DFT results

[DFT (PBE)] trigonal Sb2AlNP2 (space group P3m1) (remark: without LO-TO splitting): highest-frequency Γ mode without LO–TO splitting = 457 1/cm
[SevenNet-l3i5 (machine-learned potential)] δ-TaN (space group Fm-3m) (remark: without LO-TO splitting): highest-frequency Γ mode without LO–TO splitting = 385 1/cm
[DFT (PBEsol)] tetragonal Ru3NbTa2 (space group P4/mmm) (remark: without LO-TO splitting): highest-frequency Γ mode without LO–TO splitting = 205 1/cm
[GFN1-xTB (tight binding)] cubic ordered Sn0.375Si0.625 (space group P-43m) (remark: without LO-TO splitting): highest-frequency Γ mode without LO–TO splitting = 436 1/cm
[PBE+D3(BJ)] rhombohedral ScCl3 (space group R-3), ε_biax = +1.5% in the (0001) plane (remark: without LO-TO splitting): highest-frequency Γ mode without LO–TO splitting = 341 1/cm
[SevenNet-0 (machine-learned potential)] rhombohedral NbCrC2 (space group R-3m) (remark: without LO-TO splitting): highest-frequency Γ mode without LO–TO splitting = 659 1/cm
[PET-MAD-S 1.6 (machine-learned potential)] tetragonal ordered In0.5Sc0.5N (space group P4/mmm) (remark: without LO-TO splitting): highest-frequency Γ mode without LO–TO splitting = 518 1/cm
[MACE-MPA-0 (machine-learned potential)] monoclinic ordered La4N2Te1.5Se1.5 (space group Pm) (remark: without LO-TO splitting): highest-frequency Γ mode without LO–TO splitting = 443 1/cm